First-principles data

* SrNiSnPb₂ [I4mm]: OFR2 (remark: doubtful: it includes the strain energy of another functional's geometry) energy of mixing from SrNiPb3 and SrNiSn3 in the I4mm structure 5.503 meV/atom